Calculated properties

| Formula | Space group | System | experimental value | Theory | Surface energy σ [J/m²] |
|---|---|---|---|---|---|
| YRh4B4 | P42/nmc | (101) surface, ending in half a plane of Y over B | - | r²SCAN | 2.23 |
| SrMg2As2 | P-3m1 | (10-11) surface, ending in Mg over As | - | r²SCAN+rVV10 | 0.67 |
| LaCuMgSe3 | P21/m | (001) surface, ending in Se over MgSe | - | r²SCAN | 0.39 |
| tetragonal BiOS | I4/mmm, tetragonal | (112) surface plane, terminated by Bi over S | - | r²SCAN+rVV10 | 0.65 |
| ScTi2Cu4 | I4/mmm | (101) surface, ending in Cu over Ti | - | r²SCAN | 2.04 |
| SrScSi4N7 | P63mc | (10-10) surface, ending in N over SrSi (out of SrScSi), 2 N, Sc (out of SrScSi), 2 Si, 2 N and Si2N3 | - | r²SCAN | 2.43 |
| Ni8GeSi7 | P-1 | (001) surface, ending in Ni4GeSi3 over Ni4Si4 | - | r²SCAN | 1.85 |
| hexagonal Ag3F4 | P63/m, hexagonal | (10-10) surface plane, terminated by Ag over F | - | r²SCAN | 0.42 |
| CaFe2O(BO3)2 | R32 | (0001) surface, ending in half a plane of Ca over O3B | - | r²SCAN+U | 0.88 |
| double perovskite Ba2IrLuO6 | - | (111) surface plane, terminated by a half layer of Lu over BaO3 | - | r²SCAN | 1.58 |
| hexagonal zinc telluride | P6422, hexagonal | (10-10) surface plane, terminated by a half layer of Zn2Te2 over ZnTe | ZnTe (F-43m): surface energy = 0.56 J/m² ((110) face, fracture energy, fracture experiments) | r²SCAN+rVV10 | 0.41 |
| orthorhombic rubidium hydroxide | Cmc21, orthorhombic | (010) surface plane, terminated by H over O | - | r²SCAN | 0.12 |
| orthorhombic GaTeY2 | Cmcm, orthorhombic | (111) surface plane, terminated by YGa over Y | - | r²SCAN+rVV10 | 0.94 |
| B2 NiAl | Pm-3m | (100) surface, ending in half a plane of Al over Ni | - | r²SCAN | 2.51 |
| orthorhombic InS5Sr2Y | Cmc21, orthorhombic | (100) surface plane, terminated by a half layer of InS5Sr2Y over InS5Sr2Y | - | r²SCAN | 0.86 |
| tetragonal LaRu2Si2 | I4/mmm, tetragonal | (001) surface plane, terminated by a half layer of La over Si | - | r²SCAN | 1.36 |
| HgCdS2 | Pmn21 | (100) surface, ending in HgCdS2 over HgCdS2 | - | r²SCAN+rVV10 | 0.43 |
| cubic strontium titanium trioxide | - | (210) surface plane, terminated by a half layer of SrO over TiO2 | - | r²SCAN | 1.32 |
| aluminium antimonide | - | (110) surface plane, terminated by AlSb over AlSb | - | r²SCAN+rVV10 | 0.76 |
| orthorhombic In4LaNi | Cmcm, orthorhombic | (100) surface plane, terminated by In4LaNi over In4LaNi | - | r²SCAN | 0.89 |
| monoclinic F6MgSn2 | P21/c, monoclinic | (001) surface plane, terminated by Sn over F | - | r²SCAN | 0.32 |
| CHKN2 | P212121 | (001) surface, ending in H over CNH | - | r²SCAN+rVV10 | 0.27 |
| tetragonal Ba4LaO5 | I4, tetragonal | (110) surface plane, terminated by Ba over O | - | r²SCAN | 0.53 |
| orthorhombic zirconium pentatelluride | Cmcm, orthorhombic | (010) surface plane, terminated by 2 Te over Te | - | r²SCAN+rVV10 | 0.14 |